First-principles data

PET-OMat-S (machine-learned potential) gives CoIn2Ni2 [I4mm, tetragonal] a bulk modulus of 123 GPa.
LDA gives RhSeBr [P3m1, trigonal] a bulk modulus of 39 GPa.
PET-OMat-S (machine-learned potential) predicts that ScPd2 [Fd-3m, cubic] has a bulk modulus of 134 GPa.
PBEsol+SOC gives Rh2AuGe [Fm-3m, cubic] (lattice fixed to that of Rh2CuGe) a bulk modulus of 391 GPa.
PBEsol gives Pb2NiF6 [P-3m1, trigonal] a bulk modulus of 80 GPa.
PET-OMat-S (machine-learned potential) predicts that Fe3Mn [P2/m] has a bulk modulus of 172 GPa.
SevenNet-l3i5 (machine-learned potential) predicts that Rb3CoH6 [Fm-3m] has a bulk modulus of 30 GPa.
LDA predicts that InAlBSb3 [Cc, monoclinic] has a bulk modulus of 62 GPa.
PBEsol gives Ca2LaYGa4Si4 [C2/m, monoclinic] a bulk modulus of 64 GPa.
PET-MAD-S 1.6 (machine-learned potential) gives Ti3Mo5 [Pbam, orthorhombic] a bulk modulus of 172 GPa.
r²SCAN predicts that Hf4Fe3Rh [P4/mmm, tetragonal] has a bulk modulus of 163 GPa.
r²SCAN gives cubic nickel diphosphide a bulk modulus of 157 GPa.
PET-OMAD-S (machine-learned potential) predicts that B5P2AsSb2 [Imm2, orthorhombic] has a bulk modulus of 131 GPa.
SevenNet-0 (machine-learned potential) gives Pb2CdSTe2 [I4/mmm, tetragonal] a bulk modulus of 26 GPa.
PET-OMat-S (machine-learned potential) predicts that Fe2Sn [P-3m1, trigonal] has a bulk modulus of 105 GPa.
PBEsol gives FePt3Ni2 [Cmmm, orthorhombic] a bulk modulus of 246 GPa.
PET-OMat-S (machine-learned potential) gives Hf3Pd4Si4 [Immm] a bulk modulus of 166 GPa.
PET-OMat-S (machine-learned potential) gives Mo3Rh4Ir [Cmm2, orthorhombic] a bulk modulus of 257 GPa.
PET-OMAD-S (machine-learned potential) predicts that V4Al3 [I4/mmm, tetragonal] has a bulk modulus of 136 GPa.
PBEsol predicts that MgAl2Se2Te2 [C2, monoclinic] has a bulk modulus of 33 GPa.
SevenNet-0 (machine-learned potential) gives Ca2LaIr [Cmcm, orthorhombic] a bulk modulus of 29 GPa.
PET-OMat-S (machine-learned potential) gives LaFe2Si [P63/mmc] a bulk modulus of 94 GPa.
rVV10 gives ZrTaSe2Te2 [P-3m1, trigonal] a bulk modulus of 36 GPa.
PET-OMat-S (machine-learned potential) predicts that ScRhNiSn [F-43m, cubic] has a bulk modulus of 139 GPa.
PBEsol predicts that TaW2Mo3 [I4/mmm, tetragonal] has a bulk modulus of 283 GPa.
r²SCAN predicts that Ta2Pd2GeSi [Pmc21, orthorhombic] has a bulk modulus of 206 GPa.
PET-OMat-S (machine-learned potential) predicts that U2Rh2Ga [P4/mbm, tetragonal] has a bulk modulus of 128 GPa.
HSE06 gives TiNb15 [Pm-3m, cubic] a bulk modulus of 176 GPa.
AM05 predicts that LiSr2AgP2 [P-6m2, hexagonal] has a bulk modulus of 54 GPa.
MACE-MPA-0 (machine-learned potential) predicts that TaWMo4CoIr [Pmm2] has a bulk modulus of 264 GPa.
HSE06 gives ZnTiGa2 [P4/mmm] (on the lattice of MgTiGa2) a bulk modulus of 78 GPa.
PET-OMat-S (machine-learned potential) gives AlIr2Cu21 [P2/m, monoclinic] a bulk modulus of 154 GPa.